Simulation summary

Calculations on the Sn(OH)3-NHSn(OH)3 + HF reaction in water (Sn–N cleavage, cluster model of an oxidized Sn nitride surface) (3 additional explicit waters, etchant concentration 1 mol/L, via initial coordination of the entering group to the metal) with ωB97M-V/SMD//B3LYP-D4 (remark: this method missed its lab check; includes the metal's uptake of water; the metal may hold too few waters; forms with a further bridge, which can be much lower, were left out) yield a relative free energy of the pre-cleavage intermediate carrying a new non-aqua ligand on the metal (25 °C, sum of isolated reactants set to zero) of -133.0 kJ/mol, a Gibbs energy of the Sn–N cleavage/H-transfer transition state TS2 at 25 °C relative to the reactants at infinite separation of -63.8 kJ/mol and a G(product complex) − G(separated reactants) at 25 °C of -138.7 kJ/mol.

Calculations on the aqueous cleavage of the Si-O bond of Si-OH at a corner of the cube Si8O12, whose other corners bear H (a cluster model of SiO2) by water (helped by H3PO4) (3 extra explicit H2O, [etchant] = 1 M, associative pathway) with LC-ωPBE-D3(BJ)/SMD//B3LYP-D4 (remark: this method missed its lab check; a structure keeps a stray imaginary mode) yield a free energy ΔG of the reaction intermediate referenced to infinitely separated reactants (adduct, 25 °C) of 58.6 kJ/mol.

Calculations on aqueous acid attack by H3O⁺ on cluster-modeled GaSb (Ga(OH)2(H2O)-SbH2) with hydrolytic Ga-Sb bond rupture (microsolvated by 3 additional H2O, c(etchant) = 1 mol/L, bond hydrolysis) with ωB97M-V/SMD//B3LYP-D4 (remark: this method missed its lab check; includes the metal's uptake of water; the metal may hold too few waters) yield a free-energy change at 25 °C from the separated reactants to the intermediate with the bond unbroken and no new group besides water on the metal of 25.7 kJ/mol and a G(product complex) − G(separated reactants) at 25 °C of 6.9 kJ/mol.

Calculations on the reaction in which Cl2 in water oxidizes the gallium–phosphorus bond of the GaP model cluster Ga(OH)2(H2O)-PH2 (multistep oxidation in 1 M etchant with 3 extra explicit solvent waters) with LC-ωPBE-D3(BJ)/SMD//B3LYP-D4 (remark: this method missed its lab check; includes the metal's uptake of water; the metal may hold too few waters) yield a Gibbs energy of the intermediate relative to the separated reactants (with the bond whole and no new group other than water on the metal after the oxidant has split, 25 °C) of -232.3 kJ/mol.

With LC-ωPBE-D3(BJ)/SMD//B3LYP-D4, we obtain for rupture of the Ga–N bond of Ga(OH)2(H2O)-NHGa(OH)2(H2O) (a molecular model of GaN) on attack by acetic acid in water (3 additional explicit waters, etchant concentration 1 mol/L, via initial coordination of the entering group to the metal) (remark: this method missed its lab check; includes the metal's uptake of water; the metal may hold too few waters; forms with a further bridge, which can be much lower, were left out) a relative free energy of the pre-cleavage intermediate carrying a new non-aqua ligand on the metal (25 °C, sum of isolated reactants set to zero) of -17.2 kJ/mol.

Calculations on the aqueous cleavage of the Ti-N bond of Ti(NH2)3-NHTi(NH2)3 (a cluster model of a nitrogen-rich nitride of Ti) by HF with H3O⁺ (3 additional explicit water molecules, 1 M preassociated etchant, incoming ligand binds to the metal first) with LC-ωPBE-D3(BJ)/SMD//B3LYP-D4 (remark: this method missed its lab check; includes the metal's uptake of water; the metal may hold too few waters; forms with a further bridge, which can be much lower, were left out) yield a relative free energy of the pre-cleavage intermediate carrying a new non-aqua ligand on the metal (25 °C, sum of isolated reactants set to zero) of -612.5 kJ/mol and a ΔG_TS2 relative to the free reactants (Ti-N breaking, T = 25 °C) of -560.7 kJ/mol.

Calculations on the aqueous oxidation of the Si-Si bond of Si(OSiH3)(SiH3)(OH)-SiH3 (a cluster model of silicon with oxygen) by peracetic acid (multistep oxidation in 1 M etchant with 3 extra explicit solvent waters) with ωB97M-V/SMD//B3LYP-D4 (remark: this method missed its lab check) yield a free energy ΔG of the reaction intermediate referenced to infinitely separated reactants (adduct, 25 °C) of 60.8 kJ/mol and a Gibbs free energy of TS2 (Si–O bond formation, Si–Si and O–O bond cleavage) relative to the separated reactants at 25 °C of 79.8 kJ/mol.

Calculations on H2SO5 oxidation of the Si–H bond in Si(OSiH3)2(SiH3)-H in water (cluster model of native oxide on Si) (extra explicit H2O: 3, etchant: 1 M and preassociated, oxidation: multistep) with ωB97M-V/C-PCM//B3LYP-D4 (remark: this method missed its lab check; a structure keeps a stray imaginary mode) yield a free energy ΔG of the reaction intermediate referenced to infinitely separated reactants (adduct, 25 °C) of 67.2 kJ/mol.